1. SrZn₃Ga [I4mm, tetragonal], substitutional aluminum impurity at the gallium site, substitution level 1/5: r²SCAN+D3(BJ) energy of substitution 0.47 eV
2. rock-salt TmS, (001) surface plane, thickness t = 5.5 Å: DFT (LDA) net magnetic moment μ 0.55 μB per atom
3. Nb₃Si₂ [P4/mbm, tetragonal], substitutional platinum impurity at the silicon site, substitution level 1/12: vdW-DF-cx (remark: doubtful: it includes the strain energy of another functional's geometry) energy of substitution 0.19 eV
4. LuHCl [R3̄m, rhombohedral], two-dimensional (2D) nanosheet, thickness of 3 layers: rVV10 E_vac − E_F 3.35 eV
5. WRuIr₂O₈ [Cmm2, orthorhombic]: DFT (LDA) DOS within ~0.4 eV of E_F 0.498 states/eV per atom
6. MgCdHgTe₃ [Cm, monoclinic]: hybrid DFT (HSE06) atomic volume 34.8 Å^3/atom
7. V₂MoCr [P4/mmm, tetragonal]: N12 DOS within ~0.4 eV of E_F 0.949 states/eV per atom
8. ordered HgSe₀.₂₅Te₀.₇₅ [Pmn2₁, orthorhombic], substitutional phosphorus impurity at the selenium site, substitution level 1/4: DFT (r2SCAN) lattice constant a 9.092 angstrom, lattice parameter b 7.868 angstrom, c 7.508 angstrom, mean dopant-site bond length (CN = 4) 2.475 angstrom, lattice volume change on a per-atom basis -1.278 %